crystal; space group; case; functional; remark; result
Co2CuAl2; R-3m; Pt substituting for Co, 1 in 14; DFT (r2SCAN); -; "density of states within about 0.4 eV of the Fermi energy 0.560 states/eV per atom; spin polarisation near the Fermi level -38.68 %; total spin magnetic moment of the cell 20.54 μB; maximum local spin moment 1.683 μB"
La5P4As (1 0 0); Immm, orthorhombic; 8.5 Å film; HISS+SOC; doubtful: this k-mesh is coarse for a metal; E_vac − E_VBM 3.8 eV
Al3MnZr3Si2; P-62m, hexagonal; neutral Zr_Si, 27-atom cell; MGGAC; -; density of states within about 0.4 eV of the Fermi energy 0.464 states/eV per atom
Al3CuPt4 (1 0 0); Fmmm, orthorhombic; 4.0 Å film; DFT (r2SCAN); -; E_vac − EF 4.8 eV
MoWSe2Te2; C2/m, monoclinic; two-dimensional structure, 2 layers; SevenNet-l3i5+D3(BJ) (machine-learned potential); -; cleavage energy 0.7 J m⁻²
Rb2NaCrF6; Fm-3m; (110) surface, 11.9 Å film; hybrid DFT (HSE06); -; surface energy 0.4 J m⁻²
IrFe3 (0001); R-3m, rhombohedral; 4.3 Å film; DFT (r2SCAN); doubtful: it includes the strain energy of another functional's geometry; surface energy 2.7 J m⁻²
Sr2CN2F2; P-3m1; (11-20) surface, 10.0 Å film; DFT-LDA; -; theoretical direct band gap 2.894 eV